Calculated properties

## reaction Rh(CH2CHCHCH2)(Cp)* → Rh(Cp)* + CH2CHCHCH2* on Rh(211)
rev-vdW-DF2 results
remark: DFT didn't follow the whole path
length of the breaking Rh-C bond in the transition state: 2.26 angstrom
imaginary frequency of the transition state (magnitude, rigid slab): 91 1/cm
transition-state net Bader charge of the adsorbate: -0.25 e
zero-point energy correction to the forward activation energy: -0.05 eV

## elementary step Rh(CH<sub>2</sub>CHCH)(CO)<sub>2</sub>* → Rh(CO)<sub>2</sub>* + CH<sub>2</sub>CHCH* on Si-terminated RhSi(011) in the MnP structure (b < a < c setting)
rev-vdW-DF2 results
length of the breaking Rh-C bond in the transition state: 2.71 angstrom
imaginary frequency of the transition state (magnitude, rigid slab): 40 1/cm
transition-state net Bader charge of the adsorbate: -1.67 e
zero-point energy correction to the forward activation energy: -0.02 eV